Simulation summary

r²SCAN predicts that P solute at the Σ5(310)[001] STGB in fcc Ir (one solute atom per 0.94 nm²) (remark: not checked against measurements) has a solute segregation energy at the fracture surface, lowest-energy site of both surfaces, relative to a substitutional site in bulk Ir (negative means attraction to the surface) of -4.32 eV.